Calculated properties

At the LDA level, TlAsSe2 (R3m) (remark: without LO-TO splitting) shows a top zone-centre optical mode of 211 cm^-1.
According to GGA-PBEsol, trigonal Cu2 Pt3 (P3̄m1) (remark: without LO-TO splitting) has a top zone-centre optical mode of 246 cm^-1.
At the HSE06 level, cubic Cs1 N2 V1 (Fd3̄m) (remark: without LO-TO splitting) shows a top zone-centre optical mode of 1072 cm^-1.
According to GGA-PBEsol, rhombohedral magnesium carbodiimide (MgCN₂) (R3̄m) (-1% biaxial strain in the (11-20) plane) (remark: without LO-TO splitting) has a top zone-centre optical mode of 2166 cm^-1.